formula & space group & theory & energy above competing phases [meV/atom] & states at Fermi level [per eV per atom] \\
\hline
tetragonal Al$_4$ZnBaSi$_2$ & P4/mmm, No. 123 & DFT (r2SCAN) & 38 & 0.21 \\